YPd2Ag [P4/mmm] by r²SCAN -> electrons per atom (filled shells, Y 4d) 2.0, band centre from the Fermi level (filled shells, Y 4d) -3.85 eV, electrons per atom (filled shells, Pd 4d) 9.3, band centre from the Fermi level (filled shells, Pd 4d) -3.83 eV, electrons per atom (filled shells, Ag 4d) 9.7, band centre from the Fermi level (filled shells, Ag 4d) -5.93 eV
Sr2Zn2SnSi [P-6m2] by HSE06 -> calculated band gap with spin-orbit coupling 0.00 eV
tetragonal CrIr2Zn2 intermetallic [I4/mmm] by r²SCAN -> reflectance (450 nm) 58 %, reflectance (550 nm) 60 %, reflectance (633 nm) 61 %, reflectance (650 nm) 60 %
monoclinic thallium strontium neptunium sulfide (Tl2SrNpS4) [P2/m] by r2SCAN+rVV10 -> electron effective mass 3.70 electron masses
trigonal HgGeSe [P3m1] by HSE06 -> calculated band gap 0.33 eV
tetragonal calcium aluminum telluride (CaAl2Te4) [P4/nbm] by r2SCAN+rVV10 -> elastic constant (C11) 40.8 GPa, elastic constant (C12) 27.7 GPa, elastic constant (C13) 16.6 GPa, elastic constant (C33) 86.5 GPa, elastic constant (C44) 20.2 GPa, elastic constant (C66) 20.1 GPa
La2MgNi2 [P4/mbm] by r²SCAN -> interband ε2 (3 eV) 9.5, interband ε2 (5 eV) 4.8
orthorhombic scandium hafnium iridium silicide (ScHfIr4Si2) [Amm2] by r²SCAN -> electrons per atom (filled shells, Si 3p) 2.8, band centre from the Fermi level (filled shells, Si 3p) -4.86 eV